solid Ta(C5H15N2Si)(NtBu)(NMe2)2 (C5H15N2Si has SMILES CN(C)[N-][Si](C)(C)C), molecular solid, P21/c, 8 f.u. per primitive cell | rev-vdW-DF2 | density: 1.530 g/cm³ | lattice constant along the unique axis: 33.381 Å
CuAl2 [I4/mcm], randomly placed Mo atoms on Al sites, 2.9 per 100 lattice sites, or 4% of the Al sites | GGA-PBEsol | density: 4.76 g/cm³ | volume change from the perfect crystal with as many sites (uncertain by 0.5 points or more): -0.8 %
O-deficient, Pr-doped monoclinic Hf0.5Zr0.5O2 (P21/c), 6.25% of cation sites holding Pr and 1.56% of O sites empty for charge neutrality, fully relaxed Hf15Zr15Pr2O63 supercell, one special quasi-random structure | r2SCAN+rVV10 | density: 7.843 g/cm³ | effective polar phonon frequency: 337 cm-1
Ti30Si45O25 with an amorphous structure, generated by melt quenching | GGA-PBEsol (remark: its elements have begun to separate, so it may depend on the cell's size; a learned potential made the glass) | density: 3.66 g/cm³
cubic tungsten [Im-3m, #229], random substitution of tungsten by platinum, concentration of 3.0 per 100 host sites | GGA-PBEsol | density: 19.7 g/cm³ | volume change from the perfect crystal with as many sites (uncertain by 0.5 points or more): -0.1 %
Ti60Al15O25 with an amorphous structure, generated by melt quenching | GGA-PBEsol (remark: a learned potential made the glass) | density: 4.43 g/cm³
Mo [Im-3m], randomly placed F atoms on Mo sites, 3.0 per 100 lattice sites | GGA-PBEsol (remark: many defects may have changed form on relaxing) | density: 10.3 g/cm³ | volume change from the perfect crystal with as many sites (uncertain by 0.5 points or more): -0.4 %
Ir [Fm-3m], randomly placed Pt atoms on Ir sites, 25.0 per 100 lattice sites | GGA-PBEsol | density: 22.4 g/cm³ | volume change from the perfect crystal with as many sites (uncertain by 0.5 points or more): 1.7 %
cubic scandium trialuminide [Pm-3m, #221], random substitution of aluminum by zinc, c = 5.8/100 per lattice site, or 8% relative to Al sites only | GGA-PBEsol | density: 3.33 g/cm³ | volume change from the perfect crystal with as many sites (uncertain by 0.5 points or more): -0.7 %
HfO2:Ba,W (3.12 and 3.12 cat%, respectively) in the monoclinic P21/c phase, fully relaxed Hf30BaWO64 supercell, one special quasi-random structure | r2SCAN+rVV10 | density: 10.073 g/cm³ | effective polar phonon frequency: 331 cm-1
Mo36Si24O40 with an amorphous structure, generated by melt quenching | GGA-PBEsol (remark: its elements have begun to separate, so it may depend on the cell's size; a learned potential made the glass) | density: 5.76 g/cm³
Ti48Si12C40 with an amorphous structure, generated by melt quenching | GGA-PBEsol (remark: some light atoms bonded to each other; a learned potential made the glass) | density: 4.44 g/cm³